Simulation summary

Formula  Case  Theory  Remark  Distance of closest approach (at 1000 eV) [Å]  Distance of closest approach (at 3000 eV) [Å]
an isolated pair of neutral Cl and Zn atoms  lowest electronic state found, head-on collision, by centre-of-mass energy  scalar-relativistic MP2  not checked against measurements  0.4985  0.331